Computed values

Pu2C3-type Y₂C₃ was studied in r2SCAN, where its Vzz(Y) equals -6.11 ×10²¹ V/m², its Y-site field-gradient asymmetry parameter equals 0.00, its Vzz(C) equals -4.15 ×10²¹ V/m² and its C-site field-gradient asymmetry parameter equals 0.44.
Cr1 S1 Se1 [R3m] was studied in r2SCAN+rVV10, where its Vzz(Cr) equals -1.26 ×10²¹ V/m², its Cr-site field-gradient asymmetry parameter equals 0.00, its abs(CQ) for Cr equals 4.58 MHz, its highest Cr NQR frequency equals 2.29 MHz, its Vzz(Se) equals -14.7 ×10²¹ V/m² and its Se-site field-gradient asymmetry parameter equals 0.00.
NiCo2Ti3(PO4)6 [R3] was studied in r2SCAN+U, where its Vzz(Ni) equals 0.62 ×10²¹ V/m², its Ni-site field-gradient asymmetry parameter equals 0.45, its abs(CQ) for Ni equals 2.44 MHz and its highest Ni NQR frequency equals 1.26 MHz.
Ag6TeS2 [C2/c] was studied in r2SCAN, where its Vzz(Te) equals -16.6 ×10²¹ V/m², its Te-site field-gradient asymmetry parameter equals 0.81, its Vzz(S) equals 4.09 ×10²¹ V/m², its S-site field-gradient asymmetry parameter equals 0.99, its abs(CQ) for S equals 6.86 MHz and its highest S NQR frequency equals 3.95 MHz.